Simulation summary

CoSc7Br12 (No. 148), holes by HSE06+SOC -> Seebeck coefficient at 600 K and a carrier concentration of 1e+18 cm⁻³ 372 uV/K, Seebeck coefficient at 600 K and a carrier concentration of 1e+19 cm⁻³ 512 uV/K, Seebeck coefficient at 600 K and a carrier concentration of 1e+20 cm⁻³ 361 uV/K, Seebeck coefficient at 600 K and a carrier concentration of 1e+21 cm⁻³ 160 uV/K
beta-gallium oxide hydroxide, negative charge carriers (e⁻) by r²SCAN+SOC -> Seebeck coefficient at 600 K and a carrier concentration of 1e+18 cm⁻³ -434 uV/K, Seebeck coefficient at 600 K and a carrier concentration of 1e+19 cm⁻³ -241 uV/K, Seebeck coefficient at 600 K and a carrier concentration of 1e+20 cm⁻³ -86 uV/K
W2MoTe4Se2 (No. 156), holes by HSE06+SOC -> Seebeck coefficient at 600 K and a carrier concentration of 1e+18 cm⁻³ 78 uV/K, Seebeck coefficient at 600 K and a carrier concentration of 1e+19 cm⁻³ 267 uV/K, Seebeck coefficient at 600 K and a carrier concentration of 1e+20 cm⁻³ 95 uV/K, Seebeck coefficient at 600 K and a carrier concentration of 1e+21 cm⁻³ 54 uV/K
Ba4VN4 (No. 2), holes by HSE06+SOC -> Seebeck coefficient at 600 K and a carrier concentration of 1e+18 cm⁻³ 22 uV/K, Seebeck coefficient at 600 K and a carrier concentration of 1e+19 cm⁻³ 250 uV/K, Seebeck coefficient at 600 K and a carrier concentration of 1e+20 cm⁻³ 245 uV/K, Seebeck coefficient at 600 K and a carrier concentration of 1e+21 cm⁻³ 62 uV/K